Computed values

B2GP-PLYP-D3(BJ)//ωB97X-D3(BJ) gives the gas-phase dissociative ionization e⁻ + CCl2BrI → CCl2Br + I⁺ + 2 e⁻ (remark: this method's mean absolute error is over its lab check's limit) a thermochemical threshold at 0 K of 11.90 eV.
r2SCAN-D4//ωB97X-D3(BJ) gives the gas-phase electron-impact dissociative ionization SiH₃Cl + e⁻ → Cl⁺ + SiH₃ + 2e⁻ (remark: not checked against measurements) a thermochemical threshold at 0 K of 17.55 eV.
r2SCAN-D4//ωB97X-D3(BJ) predicts that the gas-phase dissociative electron attachment e⁻ + GaMe(AsH3) → Ga(AsH3) + CH3⁻ (remark: not checked against measurements) has a thermochemical threshold at 0 K of 2.46 eV.
CCSD(T)//ωB97X-D3(BJ) gives the gas-phase dissociative electron attachment e⁻ + HfCl2(NMe2) → HfCl2⁻ + NMe2 (remark: not checked against measurements) a thermochemical threshold at 0 K of 2.76 eV.
r2SCAN-D4//ωB97X-D3(BJ) predicts that the gas-phase dissociative electron attachment e⁻ + Ge(vinyl)2 → Ge(vinyl)⁻ + C2H3 (remark: not checked against measurements) has a thermochemical threshold at 0 K of 1.76 eV.
CCSD(T)//ωB97X-D3(BJ) predicts that the gas-phase dissociative ionization e⁻ + CrBr3 → CrBr2⁺ + Br + 2 e⁻ (remark: not checked against measurements; some of this molecule's thresholds have a large triples correction) has a thermochemical threshold at 0 K of 11.64 eV.
ωB97M-V//ωB97X-D3(BJ) predicts that the gas-phase dissociative ionization e⁻ + ZrMe(OMe) → ZrMe + OCH3⁺ (rearranged) + 2 e⁻ (remark: not checked against measurements; a ground state's spin is unsure) has a thermochemical threshold at 0 K of 12.05 eV.
r2SCAN-D4//ωB97X-D3(BJ) predicts that the gas-phase dissociative ionization e⁻ + WF6(NMe3) → WF6 + NMe3⁺ + 2 e⁻ (remark: not checked against measurements) has a thermochemical threshold at 0 K of 7.94 eV.
CCSD(T)//ωB97X-D3(BJ) gives the gas-phase dissociative ionization e⁻ + LaCl3(AsH3) → LaCl3 + AsH3⁺ + 2 e⁻ (remark: not checked against measurements) a thermochemical threshold at 0 K of 10.25 eV.
PBE0-D3(BJ)//ωB97X-D3(BJ) gives the gas-phase ion-pair formation e⁻ + MoCp(allyl)(CO)2 → MoCp(CO)2⁺ + allyl⁻ + e⁻ (remark: not checked against measurements; a ground state's spin is unsure) a thermochemical threshold at 0 K of 9.87 eV.
B2GP-PLYP-D3(BJ)//ωB97X-D3(BJ) predicts that the gas-phase dissociative ionization e⁻ + Se(SiMe3)Cl → Se(SiMe3)⁺ + Cl + 2 e⁻ (remark: not checked against measurements) has a thermochemical threshold at 0 K of 10.96 eV.
CCSD(T)//ωB97X-D3(BJ) predicts that the gas-phase dissociative electron attachment e⁻ + SeMe → Se⁻ + CH3 (remark: not checked against measurements) has a thermochemical threshold at 0 K of 0.66 eV.
r2SCAN-D4//ωB97X-D3(BJ) predicts that the gas-phase dissociative ionization e⁻ + WMe5 → WMe4⁺ + CH3 + 2 e⁻ (remark: not checked against measurements) has a thermochemical threshold at 0 K of 8.06 eV.
CCSD(T)//ωB97X-D3(BJ) predicts that the gas-phase dissociative electron attachment e⁻ + TiCpH3 → TiH3 + Cp⁻ (remark: not checked against measurements; some of this molecule's thresholds have a large triples correction) has a thermochemical threshold at 0 K of 2.46 eV.
r2SCAN-D4//ωB97X-D3(BJ) predicts that F⁻ production by DEA to gas-phase HfFCl₃ with HfCl₃ as the neutral fragment (remark: not checked against measurements) has a thermochemical threshold at 0 K of 3.58 eV.
CCSD(T)//ωB97X-D3(BJ) gives the gas-phase negative-ion formation process GeS + e⁻ → S⁻ + Ge (remark: not checked against measurements; an atom's spin-orbit lowering may be too small) a thermochemical threshold at 0 K of 3.56 eV.
B2GP-PLYP-D3(BJ)//ωB97X-D3(BJ) predicts that the gas-phase dissociative ionization e⁻ + Rh(MeCp)(C4H6) → Rh(MeCp) + 1,3-C4H6⁺ + 2 e⁻ (ligand: butadiene) (remark: not checked against measurements) has a thermochemical threshold at 0 K of 12.65 eV.
CCSD(T)//ωB97X-D3(BJ) gives the gas-phase electron-impact dissociative ionization CoBr₃ + e⁻ → Br⁺ + CoBr₂ + 2e⁻ (remark: not checked against measurements; a large triples correction) a thermochemical threshold at 0 K of 13.03 eV.
CCSD(T)//ωB97X-D3(BJ) predicts that the gas-phase dissociative ionization e⁻ + SiCl2I → SiCl2⁺ + I + 2 e⁻ (remark: not checked against measurements) has a thermochemical threshold at 0 K of 10.92 eV.
PBE0-D3(BJ)//ωB97X-D3(BJ) predicts that the gas-phase dissociative ionization e⁻ + BBr3(OMe2) → BBr2(OMe2) + Br⁺ + 2 e⁻ (remark: not checked against measurements) has a thermochemical threshold at 0 K of 15.74 eV.
PBE0-D3(BJ)//ωB97X-D3(BJ) gives the gas-phase dissociative ionization e⁻ + MoOClBr → MoOBr⁺ + Cl + 2 e⁻ (remark: not checked against measurements) a thermochemical threshold at 0 K of 12.60 eV.
PBE0-D3(BJ)//ωB97X-D3(BJ) predicts that the dissociative attachment of a free electron to SiCl(NH₂) (gas phase, products Si(NH₂)⁻ and Cl) (remark: not checked against measurements; a ground state's spin is unsure) has a thermochemical threshold at 0 K of 4.35 eV.
B2GP-PLYP-D3(BJ)//ωB97X-D3(BJ) gives the gas-phase dissociative electron attachment e⁻ + TiCl2(NEt2) → TiCl2 + NEt2⁻ (remark: not checked against measurements) a thermochemical threshold at 0 K of 2.85 eV.
r2SCAN-D4//ωB97X-D3(BJ) gives the gas-phase dissociative ionization e⁻ + SnH3(OMe) → SnH3⁺ + OCH3 + 2 e⁻ (remark: not checked against measurements) a thermochemical threshold at 0 K of 10.77 eV.
CCSD(T)//ωB97X-D3(BJ) predicts that H⁻ production by DEA to gas-phase CHF₂Cl with CF₂Cl as the neutral fragment (remark: not checked against measurements) has a thermochemical threshold at 0 K of 3.61 eV.
r2SCAN-D4//ωB97X-D3(BJ) predicts that the gas-phase dissociative ionization e⁻ + ZnMeEt → ZnMe⁺ + C2H5 + 2 e⁻ (remark: not checked against measurements) has a thermochemical threshold at 0 K of 10.08 eV.
B2GP-PLYP-D3(BJ)//ωB97X-D3(BJ) predicts that the polar dissociation of an isolated SiF(OSiH₃) molecule to Si(OSiH₃)⁺ and F⁻ by electron impact (remark: not checked against measurements) has a thermochemical threshold at 0 K of 9.32 eV.
B2GP-PLYP-D3(BJ)//ωB97X-D3(BJ) predicts that the reaction Co(SiH₃)(CO)(g) + e⁻ → Co(CO)⁻(g) + SiH₃(g) (remark: not checked against measurements) has a thermochemical threshold at 0 K of 2.10 eV.
CCSD(T)//ωB97X-D3(BJ) predicts that dissociative electron ionisation of an isolated CF₂BrI molecule into CF₂Br⁺, atomic iodine and 2 outgoing electrons has a thermochemical threshold at 0 K of 10.40 eV.
r2SCAN-D4//ωB97X-D3(BJ) gives F⁻ production by DEA to gas-phase ClF₅ with ClF₄ as the neutral fragment (remark: not checked against measurements) a thermochemical threshold at 0 K of -1.57 eV.
PBE0-D3(BJ)//ωB97X-D3(BJ) gives the gas-phase dissociative ionization e⁻ + SiCl3(StBu) → SiCl2(StBu) + Cl⁺ + 2 e⁻ (remark: not checked against measurements) a thermochemical threshold at 0 K of 17.46 eV.
B2GP-PLYP-D3(BJ)//ωB97X-D3(BJ) predicts that the gas-phase dissociative ionization e⁻ + PCl2(NHMe) → PCl2 + NHMe⁺ (rearranged) + 2 e⁻ (remark: not checked against measurements) has a thermochemical threshold at 0 K of 9.23 eV.